Simulation summary

compound; symmetry; system; method; result
MnP-type NiSi; Pnma; +2% uniaxial strain along [100]; r²SCAN+rVV10; "density of states within about 0.2 eV of the Fermi level 0.242 states/eV per atom; energy relative to the unstrained cell 2.962 meV/atom; uniaxial stress, positive in tension 3.903 GPa"
Ba₂CoGa; R3m, no. 160; +1% uniaxial deformation along [11-20], cell otherwise fixed; r2SCAN; "density of states within about 0.2 eV of the Fermi level 1.190 states/eV per atom; energy relative to the unstrained cell 0.310 meV/atom; uniaxial stress, positive in tension 0.299 GPa"
Ga₅N₂P₂As; R3m, no. 160; in the Al₅N₂P₂As lattice; HSE06; density of states within about 0.2 eV of the Fermi level 0.041 states/eV per atom
molybdenum triboride (MoB₃); R-3m, no. 166; -; r²SCAN+rVV10; density of states within about 0.2 eV of the Fermi level 0.117 states/eV per atom